crystal; space group; theory; ΔEf [eV/atom]
SiTeS4; P21/c; r²SCAN+rVV10; -0.33
MnPd2Al6; I4/mmm; r2SCAN; -0.39